First-principles data

Within CHGNet 0.3.0 (machine-learned potential), B2 AlRh (-2% equibiaxial strain in (110)) is found to have a minimum optical phonon frequency ω_min at the Γ point (imaginary modes negative) of 168.7 cm^-1. Within GGA-PBEsol, Hg4Pb2Se3S3 in No. 1 (biaxially strained by +3% in the (001) plane, cell otherwise fixed) is found to have a minimum optical phonon frequency ω_min at the Γ point (imaginary modes negative) of 17.54 cm^-1, an average electronic part of the relative permittivity of 9.429 and a static refractive index n(0) averaged over directions of 3.071.